Computed values

H/Si(001)-(2×1) surface, reaction GeH3SiH3(g) + H* → GeH3* + SiH4(g) (exchange with a surface group; the molecule's Ge atom gives one of its own H atoms to the leaving group, and takes the surface's) at a surface Ge atom next to Ge, 2.36 nm² surface cell by transition-state theory on HSE06-D3(BJ)//r²SCAN+rVV10 (remark: not checked against measurements) → log10 of the barrier-crossing rate in s⁻¹ per vacant site from the gas phase at 400 °C and 1 Torr -6.4, log10 of the barrier-crossing rate in s⁻¹ per vacant site from the gas phase at 600 °C and 1 Torr -4.2, log10 of the barrier-crossing rate in s⁻¹ per vacant site from the gas phase at 800 °C and 1 Torr -2.8, log10 of the barrier-crossing rate in s⁻¹ per vacant site from the gas phase at 1000 °C and 1 Torr -1.8, log_10 k(400 °C) for barrier crossing by the adsorbed reactant (k in s⁻¹) 1.1, log_10 k(600 °C) for barrier crossing by the adsorbed reactant (k in s⁻¹) 4.0
OH-terminated SiO2(101) (α-cristobalite, single silanols, 4.9 OH nm⁻²), etch step (*O)3Si(CH3) + HF(g) → (*O)3SiF + CH4(g) (HF replacing CH3), 1.63 nm² supercell by transition-state theory on HSE06-D3(BJ)//r²SCAN+rVV10 with a ωB97M-V cluster correction (remark: r2SCAN+rVV10 missed its lab check on barriers) → log₁₀ of the barrier-crossing rate (s⁻¹ per free site) from the gas phase at 25 °C and 1 Torr -25.7, log₁₀ of the barrier-crossing rate (s⁻¹ per free site) from the gas phase at 250 °C and 1 Torr -13.7, log₁₀ of the barrier-crossing rate (s⁻¹ per free site) from the gas phase at 600 °C and 1 Torr -7.2, log10 of the forward rate constant (s⁻¹) at 25 °C, starting from the adsorbed reactant -24.7, log10 of the forward rate constant (s⁻¹) at 250 °C, starting from the adsorbed reactant -8.7, log10 of the forward rate constant (s⁻¹) at 600 °C, starting from the adsorbed reactant -0.2
adsorbate-free Ge(001)-(2×1), reaction SiHCl3(g) → SiCl3* + H* (dissociative adsorption) at the two atoms of one dimer (bare Ge and bare Ge), surface cell area 2.56 nm² by transition-state theory on RPBE//r²SCAN+rVV10 (remark: r2SCAN+rVV10 missed its lab check on barriers) → log10 r (r in s⁻¹ per free site), from the gas phase at 1 Torr and 300 °C -6.2, log10 r (r in s⁻¹ per free site), from the gas phase at 1 Torr and 400 °C -5.1, log10 r (r in s⁻¹ per free site), from the gas phase at 1 Torr and 500 °C -4.2
H-covered Si(001)-2×1, reaction BCl3(g) + H* → BCl2* + HCl(g) (exchange with a surface group; the two bonds swap partners) at a surface Si atom, 2.36 nm² cell by transition-state theory on ωB97M-V//r²SCAN+rVV10 (remark: not checked against measurements) → log10 r (r in s⁻¹ per free site), from the gas phase at 1 Torr and 400 °C -8.6, log10 r (r in s⁻¹ per free site), from the gas phase at 1 Torr and 600 °C -6.1, log10 r (r in s⁻¹ per free site), from the gas phase at 1 Torr and 800 °C -4.4, log10 r (r in s⁻¹ per free site), from the gas phase at 1 Torr and 1000 °C -3.2, base-10 logarithm of the rate constant (s⁻¹) at 400 °C, with the adsorbed state as the initial state -0.3, base-10 logarithm of the rate constant (s⁻¹) at 600 °C, with the adsorbed state as the initial state 2.6
β-Si3N4(0001) with mixed NH2 (6.0 per nm²) and NH (6.0 per nm²) termination, reaction N-SiH2Cl* + NH3 → N-SiH2(NH2)* + HCl (co-reactant's ligand exchange; following N-H* + SiH2Cl2 → N-SiH2Cl* + HCl; the grafted Si is bonded to one NH of the surface), surface cell area 1.50 nm² by transition-state theory on ωB97M-V//r²SCAN+rVV10 with a CCSD(T) cluster correction (remark: r2SCAN+rVV10 missed its lab check on barriers; the products lie above the transition state) → log10 r (r in s⁻¹ per free site), from the gas phase at 1 Torr and 100 °C -2.3, log10 r (r in s⁻¹ per free site), from the gas phase at 1 Torr and 200 °C -1.3, log10 r (r in s⁻¹ per free site), from the gas phase at 1 Torr and 300 °C -0.7, log10 r (r in s⁻¹ per free site), from the gas phase at 1 Torr and 400 °C -0.3, base-10 logarithm of the rate constant (s⁻¹) at 100 °C, with the adsorbed state as the initial state 4.5, base-10 logarithm of the rate constant (s⁻¹) at 200 °C, with the adsorbed state as the initial state 6.0
Cl-covered pseudomorphic Si0.75Ge0.25(001)-2×1 with the in-plane lattice of Si, film strain −1.0%, reaction SiCl2(g) + Cl* → SiCl3* (insertion in a surface bond) at a surface Si atom, surface cell area 2.36 nm² by transition-state theory on ωB97M-V//r²SCAN+rVV10 (remark: not checked against measurements; one random arrangement of the alloy) → log10 r (r in s⁻¹ per free site), from the gas phase at 1 Torr and 400 °C -0.9, log10 r (r in s⁻¹ per free site), from the gas phase at 1 Torr and 600 °C -0.4, log10 r (r in s⁻¹ per free site), from the gas phase at 1 Torr and 800 °C 0.0, log10 r (r in s⁻¹ per free site), from the gas phase at 1 Torr and 1000 °C 0.3, base-10 logarithm of the rate constant (s⁻¹) at 400 °C, with the adsorbed state as the initial state 7.8, base-10 logarithm of the rate constant (s⁻¹) at 600 °C, with the adsorbed state as the initial state 8.6
HfF4(100) with a single extra HfF4 formula unit, ligand transfer F* + SiCl4 → Cl* + SiFCl3, which hands Cl to the added Hf atom (originally bonded to 6 F), surface unit cell of 1.52 nm² by transition-state theory on ωB97M-V//r²SCAN+rVV10 (remark: r2SCAN+rVV10 missed its lab check on barriers) → log10 r (r in s⁻¹ per free site) from the gas phase at 1 Torr, 150 °C -1.8, log10 r (r in s⁻¹ per free site) from the gas phase at 1 Torr, 250 °C -1.4, log10 r (r in s⁻¹ per free site) from the gas phase at 1 Torr, 350 °C -1.2, base-10 logarithm of the forward rate constant in s⁻¹ at 150 °C, with the adsorbed state as the initial state 2.7, base-10 logarithm of the forward rate constant in s⁻¹ at 250 °C, with the adsorbed state as the initial state 4.3, base-10 logarithm of the forward rate constant in s⁻¹ at 350 °C, with the adsorbed state as the initial state 5.4
pristine monoclinic ZrO2(001), etch step *Zr + *OH + HF(g) → *Zr-F + H2O(g) (HF turning OH into H2O; once the site has reacted with 1 HF), surface unit cell of 1.07 nm² by transition-state theory on HSE06-D3(BJ)//r²SCAN+rVV10 (remark: not checked against measurements; a barrierless path may exist; a lower path may exist; the products lie above the transition state; the surface is metastable, as it has a lower form) → log10 r (r in s⁻¹ per free site) from the gas phase at 1 Torr, 250 °C 3.7, log10 r (r in s⁻¹ per free site) from the gas phase at 1 Torr, 600 °C 3.3, base-10 logarithm of the forward rate constant in s⁻¹ at 25 °C, with the adsorbed state as the initial state 3.0, base-10 logarithm of the forward rate constant in s⁻¹ at 250 °C, with the adsorbed state as the initial state 7.3, base-10 logarithm of the forward rate constant in s⁻¹ at 600 °C, with the adsorbed state as the initial state 9.5
Cl-covered Si(001)-(2×1) whose reaction site has one C atom directly underneath, reaction SiCl2(g) + Cl* → SiCl3* (insertion in a surface bond) at a surface Si atom, surface cell area 2.36 nm² by transition-state theory on ωB97M-V//r²SCAN+rVV10 (remark: not checked against measurements) → log10 r (r in s⁻¹ per free site), from the gas phase at 1 Torr and 400 °C -0.3, log10 r (r in s⁻¹ per free site), from the gas phase at 1 Torr and 600 °C 0.0, log10 r (r in s⁻¹ per free site), from the gas phase at 1 Torr and 800 °C 0.3, log10 r (r in s⁻¹ per free site), from the gas phase at 1 Torr and 1000 °C 0.5, base-10 logarithm of the rate constant (s⁻¹) at 400 °C, with the adsorbed state as the initial state 8.1, base-10 logarithm of the rate constant (s⁻¹) at 600 °C, with the adsorbed state as the initial state 8.9
SnF4(001), ligand transfer F* + TiCl4 → Cl* + TiFCl3, which hands Cl to a top Sn atom (originally bonded to 6 F), 1.65 nm² cell by transition-state theory on HSE06-D3(BJ)//r²SCAN+rVV10 (remark: r2SCAN+rVV10 missed its lab check on barriers) → log10 r (r in s⁻¹ per free site) from the gas phase at 1 Torr, 150 °C -0.1, log10 r (r in s⁻¹ per free site) from the gas phase at 1 Torr, 250 °C 0.0, log10 r (r in s⁻¹ per free site) from the gas phase at 1 Torr, 350 °C 0.1, base-10 logarithm of the forward rate constant in s⁻¹ at 150 °C, with the adsorbed state as the initial state 7.5, base-10 logarithm of the forward rate constant in s⁻¹ at 250 °C, with the adsorbed state as the initial state 8.3, base-10 logarithm of the forward rate constant in s⁻¹ at 350 °C, with the adsorbed state as the initial state 8.8